Calculated properties

Nb5Si3 in Fmmm, Au substituting for Nb (11-fold site), 1 in 20
functional: PBEsol
density of states N(E) averaged over approximately E_F ± 0.4 eV: 0.429 states/eV per atom

monoclinic intermetallic Ag5Al6 in C2/m
functional: PBEsol
volume: 16.2 Å³/atom